Calculated properties

Q: What does DFT-HSE06 give for V_Hf in hafnium orthosilicate [I41/amd] (remark: v_Hf(-4) may not be converged; shallow levels aren't counted)?
A: The lowest stable charge state q_min is -4 e.

Task: estimate the DFT-HSE06 result for P_C–H_i in diamond (carbon) (remark: shallow levels aren't counted).
Answer: lowest stable charge state q_min 0 e

Task: estimate the DFT-HSE06 result for Sr_Hf–Sr_Hf in ordered Hf0.5Zr0.5O2 [Pc] (alloy with ordered site occupancy) (remark: Sr_Hf–Sr_Hf(-4) can rearrange into a lower defect; shallow levels aren't counted).
Answer: lowest stable charge state q_min -4 e

Task: estimate the DFT-HSE06 result for As_Si–V_O in α-quartz silicon dioxide [P3221] (remark: shallow levels aren't counted).
Answer: lowest stable charge state q_min -1 e